DFT results

tetragonal Pt1 Ru3 Si5 Ti1 [P4mm, no. 99] | r2SCAN | volume 13 Å³ per atom
orthorhombic Au1 K1 S1 [Cmcm, no. 63], -2.4% uniaxial strain parallel to [001] | PBEsol | mean electron effective mass 0.42 electron masses